DFT results

When BiRhDy (F4̄3m, cubic) is calculated with GGA-PBEsol, the Allen–Dynes logarithmic average frequency is 11.2 meV, the London magnetic penetration depth of the defect-free crystal is 59 nm, the coherence length ξ of the defect-free superconductor is 260 nm, the relative spread of the superconducting gap Δk across the Fermi surface is 14 % and the electron–phonon coupling constant times mean square phonon energy is 89 meV².

We ran r²SCAN+rVV10 on BiS2 (C2/m) and found that its magnetic moment per atom is 0.0 μB per atom.